compound	symmetry	case	method	remark	result
VO2	-	film, in (100) orientation,, approximately 9 Å thick, with S on the outermost O sites	optB86b-vdW	-	net moment 0.33 μB per atom
rhombohedral GaAlAsSb	R3m	Si_{As}, 1 in every 7, with +0.8% equibiaxial strain parallel to (0001) in the ordered crystal's frame	rSCAN	doubtful: it includes the strain energy of another functional's geometry	substitution energy 1.63 eV